monoclinic HfO2 [P21/c], interstitial Cu, charge +1, no free-carrier scattering, 1e20 defects/cm³, averaged over directions by r2SCAN + T-matrix and Boltzmann transport (remark: this method missed its lab check on dopants that give free carriers; the defect's scattering is probably a little low; the host's anharmonic force constants fit less well than usual) => reduction in lattice thermal conductivity at 300 K 13 %, defect-induced thermal resistivity at 300 K 12 m K/kW